DFT results

Compound & System & Method & Remark & Result \\
\hline
reaction of BBr3 with CH3SH to form BBr2SCH3 and HBr in the gas phase & - & PBE0-D3(BJ)//ωB97X-D3(BJ) & the same calculation in ωB97M-V missed its lab check on activation energies & activation enthalpy at 298 K relative to the separated reactants on the singlet surface 23.3 kJ mol⁻¹ \\
the gas-phase ligand exchange Rh(CH2CHCH2)3 + GeH4 → RhH(CH2CHCH2)2 + GeH3CH2CHCH2 & - & r2SCAN-D4//ωB97X-D3(BJ) & not checked against measurements; part of the path wasn't followed, so the barrier may be higher & activation enthalpy at 298 K relative to the separated reactants on the singlet surface 83.0 kJ mol⁻¹ \\
the gas-phase protolysis SiH(CH3)2(NH2) + NH3 → SiH(CH3)(NH2)2 + CH4 & - & PBE0-D3(BJ)//ωB97X-D3(BJ) & the same calculation in ωB97M-V missed its lab check on activation energies & activation enthalpy at 298 K relative to the separated reactants on the singlet surface 170.9 kJ mol⁻¹ \\
gas-phase abstraction Ru(EtCp)(dmpd) + F → Ru(CH3C(CH2)CHC(CH2)CH2)(EtCp) + HF & dmpd: 2,4-dimethylpentadienyl & ωB97M-V//ωB97X-D3(BJ) & this method missed its lab check on activation energies & activation enthalpy at 298 K relative to the separated reactants on the doublet surface -123.7 kJ mol⁻¹ \\